First-principles data

orthorhombic Mg2Ru5B4 [Pbam, no. 55] was studied in r2SCAN meta-GGA, where its bulk modulus B_0 equals 247 GPa.
Within a learned potential, on a structure that the potential relaxed and DFT didn't, monoclinic Sr23ZnZr4O32 [Cm, no. 8] is found to have an equilibrium volume V_0 from ML force field relaxation only (no DFT relaxation) of 17.10 Å^3/atom, a MLIP formation energy (MLIP-relaxed structure, no DFT relaxation) of -3.189 eV/atom and a MLIP energy above competing phases (MLIP-relaxed structure, no DFT relaxation) of 47 meV/atom.
In experiments on Zn2GeO4 (R-3), the density is 4.823 g/cm³. orthorhombic zinc germanate (Zn2GeO4) [Pnma, no. 62] was studied in r2SCAN meta-GGA, where its mass per unit volume equals 4.84 g/cm3, its E_compound − E_competing phases equals 35 meV/atom and its cohesive energy E_c equals 4.32 eV/atom.
Within r2SCAN meta-GGA, Sr7Al12MoO24Se2 [Cm] is found to have a mass per unit volume of 3.28 g/cm3, an E_compound − E_competing phases of 84 meV/atom and a cohesive energy E_c of 6.01 eV/atom.